Calculated properties

Calculations on a C atom (in C2H6N; bonded to 3 H and N; one of 2 alike) of reacted ZrCp(NMe2)3 (split into C9H17N2Zr (on O) and C2H6N (on Si)) on dried amorphous SiO2, with strained, exposed Si and 1.4 free OH per nm² (coverage 0.69 per nm²) with r2SCAN ΔSCF on r2SCAN+rVV10 geometries (remark: its lab check passed, but had no case like this; one small patch, and a learned potential made the glass; the surface is metastable, as it has a lower form; other products may be lower) yield a C 1s binding energy (referenced to the vacuum level of the adsorbate-free surface, calibrated to one measured line) of 291.10 eV.

With RPBE ΔSCF on r2SCAN+rVV10 geometries, we obtain for a C atom (in C9H9O3Ru; bonded to 3 C and Ru; one of 2 alike) of the adsorbed product of the step Ru(dmbd)(CO)3 → C9H9O3Ru* + H* (Ru(dmbd)(CO)3 dissociates at a C-H bond of one of the diene's methyls; dmbd = 2,3-dimethylbutadiene) on O-precovered Ru(0001) (0.25 ML, hcp sites, 2×2) (adsorbate coverage of 0.99 per nm²) (remark: its lab check passed, but had no case like this; the product may have lower forms) a C 1s BE (vs. EF, one-point calibration to experiment) of 284.67 eV.

Calculations on a C atom (bonded to O and Mo; one of 6 alike) of intact adsorbed Mo(CO)6 on fluorinated monoclinic HfO2(-111) surface (18.3 F/nm²) (adsorbate coverage of 0.76 per nm²) with r2SCAN ΔSCF on r2SCAN+rVV10 geometries (remark: its lab check passed, but had no case like this; the surface is metastable, as it has a lower form; a bond of the surface opens) yield a C 1s binding energy (referenced to the vacuum level of the adsorbate-free surface, calibrated to one measured line) of 293.28 eV.